Simulation summary

Calculations on the reaction Si-CH3 + H2S → Si-SH + CH4 of one molecule with one Si-CH3 bond in organosilicate glass (SiCOH) with one methyl group to three Si (modelled as Si30C10O55H30) (at one 1.84 Å bond picked as typical, with the attacked Si bonded to 3 O and 1 C, and the leaving C to 3 H and 1 Si at angles of 107°, 113° and 114° to the bond, with the molecule beside it, before it reacts) with r²SCAN+rVV10 (remark: the glass is a bond-switching model) yield a Bader charge of the attacked Si of 3.15 e, a Bader charge of the leaving C of -0.77 e, a Bader charge of the molecule's S of 0.05 e and a Bader charge of the transferred H of -0.04 e.

Calculations on the reaction Si-C + CH3OH → Si-OCH3 + H-C of one molecule with one Si-C bond in amorphous silicon oxycarbide with 9% C and no H (modelled as Si42C10O64) (at one 2.05 Å bond picked for a low transition state, with the attacked Si bonded to 2 O and 2 C, and the leaving C to 4 Si at angles of 100°, 101° and 113° to the bond, at the transition state) with r²SCAN+rVV10 (remark: the glass is a bond-switching model) yield a Bader charge of the attacked Si of 3.06 e, a Bader charge of the leaving C of -2.65 e, a Bader charge of the molecule's O of -1.34 e and a Bader charge of the transferred H of 0.60 e.

Calculations on the reaction Si-O + HCl → Si-Cl + H-O of one molecule with one Si-O bond in densified amorphous SiO2 (at one 1.65 Å bond picked for a low transition state, with the attacked Si bonded to 4 O, and the leaving O to 2 Si at an angle of 116° to the bond, in the product) with r²SCAN+rVV10 (remark: the glass is a bond-switching model) yield a Bader charge of the attacked Si of 3.20 e, a Bader charge of the leaving O of -1.48 e, a Bader charge of the molecule's Cl of -0.75 e and a Bader charge of the transferred H of 0.67 e.

With r²SCAN+rVV10, we obtain for the reaction Si-O + HCl → Si-Cl + H-O of one molecule with one Si-O bond in amorphous Hf2Si2O5N2 (at one 1.61 Å bond picked for a low transition state, with the attacked Si bonded to 3 O and 1 N, and the leaving O to 2 Si at an angle of 176° to the bond, before the molecule comes) (remark: a learned potential made the glass) a Bader charge of the attacked Si of 3.22 e and a Bader charge of the leaving O of -1.64 e.

With r²SCAN+rVV10, we obtain for the reaction Si-N + CH3OH → Si-OCH3 + H-N of one molecule with one Si-N bond in amorphous SiBCN with 8% H (modelled as Si28B24N54C8H10) (at one 1.78 Å bond picked as typical, with the attacked Si bonded to 4 N, and the leaving N to 3 Si at angles of 111° and 122° to the bond, before the molecule comes) (remark: the glass is a bond-switching model) a Bader charge of the attacked Si of 3.08 e and a Bader charge of the leaving N of -2.32 e.

With r²SCAN+rVV10, we obtain for the reaction Si-H + HBr → Si-Br + H2 of one molecule with one Si-H bond in silicon (amorphous, hydrogenated, 10 at.% H, cell formula H12Si108) (at one 1.49 Å bond picked for a low transition state, with the attacked Si bonded to H at 1.49, Si at 2.37, Si at 2.42 and Si at 2.48 Å, and the leaving H to 1 Si, in the product) (remark: a learned potential made the glass) a Bader charge of the attacked Si of 0.54 e and a Bader charge of the molecule's Br of -0.66 e.

Calculations on the reaction Si-H + HBr → Si-Br + H2 of one molecule with one Si-H bond in amorphous Si52N56H16 (a model of Si-rich SiN:H at 13 at.% H concentration) (at one 1.48 Å bond picked as typical, with the attacked Si bonded to 1 H, 2 N and 1 Si, and the leaving H to 1 Si, with the molecule beside it, before it reacts) with r²SCAN+rVV10 (remark: the glass is a bond-switching model; other bonds change too; the molecule is no longer intact at the start) yield a Bader charge of the attacked Si of 1.92 e, a Bader charge of the leaving H of 0.48 e, a Bader charge of the molecule's Br of -0.64 e and a Bader charge of the transferred H of -0.64 e.

With r²SCAN+rVV10, we obtain for the reaction Si-Si + HBr → Si-Br + H-Si of one molecule with one Si-Si bond in amorphous Si40C44H60 (SiC:H, [H] = 42 at.%) (at one 2.39 Å bond picked for a low transition state, for a low product and as typical, with the attacked Si bonded to 2 C and 2 Si, and the leaving Si to 1 H, 2 C and 1 Si at angles of 98°, 116° and 116° to the bond, in the product) (remark: the glass is a bond-switching model) a Bader charge of the attacked Si of 1.82 e, a Bader charge of the leaving Si of 2.72 e, a Bader charge of the molecule's Br of -0.68 e and a Bader charge of the transferred H of -0.68 e.

Calculations on the reaction Si-C + CH3OH → Si-OCH3 + H-C of one molecule with one Si-C bond in OSG (SiCOH) with a Si-CH2-Si to Si-O-Si ratio of 1:3 (Si32C16O48H32 cell) (at one 1.86 Å bond picked for a low transition state, with the attacked Si bonded to 3 O and 1 C, and the leaving C to 2 H and 2 Si at angles of 108°, 111° and 114° to the bond, in the product) with r²SCAN+rVV10 (remark: the glass is a bond-switching model) yield a Bader charge of the attacked Si of 3.26 e, a Bader charge of the leaving C of -0.78 e, a Bader charge of the molecule's O of -1.39 e and a Bader charge of the transferred H of 0.02 e.

With r²SCAN+rVV10, we obtain for the reaction Si-O + H2 → Si-H + H-O of one molecule with one Si-O bond in a-Al2SiO5 (at one 1.61 Å bond picked as typical, with the attacked Si bonded to 4 O, and the leaving O to 2 Si at an angle of 144° to the bond, in the product) (remark: a learned potential made the glass) a Bader charge of the attacked Si of 3.11 e, a Bader charge of the leaving O of -1.50 e, a Bader charge of the molecule's attacking H of -0.67 e and a Bader charge of the transferred H of 0.66 e.

With r²SCAN+rVV10, we obtain for the reaction Si-N + HBr → Si-Br + H-N of one molecule with one Si-N bond in a-Si4O5N2 (at one 1.62 Å bond picked for a low transition state, with the attacked Si bonded to 4 N, and the leaving N to 2 Si at an angle of 142° to the bond, at the transition state) (remark: a learned potential made the glass; the highest of 2 saddles; the attacked bond doesn't fully break) a Bader charge of the attacked Si of 3.09 e, a Bader charge of the leaving N of -2.22 e, a Bader charge of the molecule's Br of -0.18 e and a Bader charge of the transferred H of 0.19 e.

Calculations on the reaction Si-O + HF → Si-F + H-O of one molecule with one Si-O bond in a-Na2Si2O5 (at one 1.57 Å bond picked for a low transition state, with the attacked Si bonded to 4 O, and the leaving O to 1 Si and 3 Na at angles of 94°, 99° and 127° to the bond, at the transition state) with r²SCAN+rVV10 (remark: a learned potential made the glass; other bonds change too; the attacked bond doesn't fully break; a higher saddle may lie on the way) yield a Bader charge of the attacked Si of 3.24 e, a Bader charge of the leaving O of -1.50 e, a Bader charge of the molecule's F of -0.86 e and a Bader charge of the transferred H of 0.66 e.

With r²SCAN+rVV10, we obtain for the reaction Si-OH + HBr → Si-Br + H2O of one molecule with one Si-OH bond in amorphous SiO2 with one OH group to six Si (modelled as Si36O75H6) (at one 1.61 Å bond picked as typical, with the attacked Si bonded to 4 O, and the leaving O to 1 H and 1 Si at an angle of 125° to the bond, in the product) (remark: the glass is a bond-switching model) a Bader charge of the attacked Si of 3.15 e and a Bader charge of the molecule's Br of -0.70 e.

With r²SCAN+rVV10, we obtain for the reaction Si-O + H2 → Si-H + H-O of one molecule with one Si-O bond in a-ZrSiO4 (at one 1.61 Å bond picked for a low transition state, with the attacked Si bonded to 4 O, and the leaving O to 1 Si and 1 Zr at an angle of 126° to the bond, at the transition state) (remark: a learned potential made the glass; other bonds change too; the attacked bond doesn't fully break) a Bader charge of the attacked Si of 3.22 e, a Bader charge of the leaving O of -1.47 e, a Bader charge of the molecule's attacking H of -0.52 e and a Bader charge of the transferred H of 0.69 e.

With r²SCAN+rVV10, we obtain for the reaction Si-CH3 + H2S → Si-SH + CH4 of one molecule with one Si-CH3 bond in porous OSG (SiCOH) with CH3/Si = 2/3 (Si27C18O45H54 cell) (at one 1.84 Å bond picked for a low transition state, with the attacked Si bonded to 3 O and 1 C, and the leaving C to 3 H and 1 Si at angles of 111°, 111° and 111° to the bond, at the transition state) (remark: the glass is a bond-switching model) a Bader charge of the attacked Si of 3.14 e, a Bader charge of the leaving C of -0.53 e, a Bader charge of the molecule's S of -0.48 e and a Bader charge of the transferred H of 0.14 e.

With r²SCAN+rVV10, we obtain for the reaction Si-O + CH3OH → Si-OCH3 + H-O of one molecule with one Si-O bond in a-La2Si2O7 (at one 1.64 Å bond picked as typical, with the attacked Si bonded to 4 O, and the leaving O to 1 Si and 2 La at angles of 95° and 118° to the bond, in the product) (remark: a learned potential made the glass; other bonds change too; the molecule splits at another bond first) a Bader charge of the attacked Si of 3.21 e, a Bader charge of the leaving O of -1.44 e, a Bader charge of the molecule's O of -1.39 e and a Bader charge of the transferred H of 0.64 e.